Formula & Symmetry & Method & Remark & Top optical phonon [cm⁻¹] \\
\hline
TiNi5Cu2 & I4/mmm, #139 & MACE-MPA-0 (machine-learned potential) & without LO-TO splitting & 269 \\
FePt2Zn & P4/mmm, #123 & SevenNet-0 (machine-learned potential) & without LO-TO splitting & 220 \\
ordered HgSe0.2Te0.8 & I-4, #82 & PET-OMAD-S (machine-learned potential) & without LO-TO splitting & 157 \\
Fr2WOCl5 & I4mm, #107 & PET-MAD-S 1.6 (machine-learned potential) & without LO-TO splitting & 967 \\
Y4RuPt3 & P4/mmm & GGA-PBEsol & without LO-TO splitting & 220 \\
CaCoPdGe2 & I-4m2 & PET-OMat-S (machine-learned potential) & without LO-TO splitting & 246 \\
Sc5Ir4Ga & P4/mmm & GGA-PBEsol & without LO-TO splitting & 314 \\
Ta2Mo & P-3m1, #164 & EAM (force field) & without LO-TO splitting & 213 \\
Hf5Co4Pd & P4/mmm, #123 & PET-OMat-S (machine-learned potential) & without LO-TO splitting & 173 \\
Co4PdNi & Amm2, #38 & EAM (force field) & without LO-TO splitting & 296 \\
BaIr2PdGa4 & R-3m, #166 & SevenNet-l3i5 (machine-learned potential) & without LO-TO splitting & 202 \\
ordered Sn0.8Ge0.2Te & R-3m, #166 & GGA-PBEsol & without LO-TO splitting & 146 \\